Formula  Space group  Case  Functional  Theoretical VBM–CBM gap [eV]  lab value
LaIrSbO6  P312  (11-20) surface, 5.3 Å film  HSE06  2.01  -
Sc$_{4}$CS$_{3}$  I4/mmm, no. 139  (100)-oriented surface, slab thickness = 7.6 Å  HISS  0.00  -
Y$_{2}$CdZnAs$_{2}$O$_{2}$  P-4m2, no. 115  -  M06-HF  5.93  -
Pd-Au compound Pd$_{8}$Au$_{3}$  -  slab cut parallel to the (100) plane, approximately 8 Å thick, {510} in cubic notation, with nickel replacing the outermost palladium  HSE06  0.00  -
Sr-Pt-Al compound Sr$_{2}$Pt$_{2}$Al$_{3}$  C2/m, no. 12  (001)-oriented surface, slab thickness = 6.5 Å  HISS  0.00  -
CdZnS$_{2}$ (cadmium zinc sulfide)  I-42d, no. 122  (110)-oriented surface, slab thickness = 4.0 Å  HSE12s  3.52  -
Co-Ag-Cu compound Co$_{2}$Ag$_{3}$Cu  P3m1, no. 156  -  HSE12s  0.00  -
Sc5NO5  C2/m  (100) surface, 9.4 Å film  HSE06  0.00  -
KScSe$_{2}$ (potassium scandium selenide)  P-3m1, no. 164  -  PBEsol  1.29  -
CrTi$_{2}$MoN$_{4}$ (chromium titanium molybdenum nitride)  P3m1, no. 156  (11-20)-oriented surface, slab thickness = 7.0 Å  LDA  0.00  -
CoTeBr  C2/m, no. 12  2D slab, thickness of 2 layers  N12-SX  1.72  -
Pd2NiSb6  P-31m  (10-10) surface, 22.9 Å film  WC  0.00  -
CdHg$_{2}$Te$_{3}$ (cadmium mercury telluride)  I-4m2, no. 119  -  r2SCAN  0.00  -
Pt-Cu-Al compound PtCuAl  F-43m, no. 216  (110)-oriented surface, slab thickness = 8.2 Å  r2SCAN+SOC  0.00  -
ScPd4Au3  I4/mmm  -  HSE06  0.00  -
bismuth oxyselenide  C2/c, no. 15  (100)-oriented surface, slab thickness = 16.5 Å  BEEF-vdW  1.57  -
Ta-Au-Ag compound TaAuAg  P4/nmm, no. 129  (110)-oriented surface, slab thickness = 4.0 Å  HISS  0.00  -
Fe$_{5}$Ge (iron germanide)  P-3m1, no. 164  (11-20)-oriented surface, slab thickness = 8.0 Å  HSE06  0.00  -
Pd-In compound Pd$_{2}$In  Pnma, no. 62  (100)-oriented surface, slab thickness = 5.6 Å  PBEsol  0.00  -
CsNa$_{2}$F$_{3}$ (cesium sodium fluoride)  Immm, no. 71  (010)-oriented surface, slab thickness = 9.1 Å  HSE12s  7.13  -
Mo$_{2}$SSe$_{2}$Te  C2/m, no. 12  -  HSEsol  1.03  -
Ag-Zn-Ga compound Ag$_{3}$Zn$_{3}$Ga$_{2}$  C2/m, no. 12  (010)-oriented surface, slab thickness = 8.5 Å  HISS  0.00  -
Zr3Sn  Pm-3m  (111) surface, 10.2 Å film  HSE06  0.00  bulk Zr3Sn (A15, Pm-3n): band gap 0 eV (a metal, no gap)
Sc-Cu-Au-Ag compound Sc$_{4}$CuAuAg$_{6}$  I4mm, no. 107  -  r2SCAN  0.00  -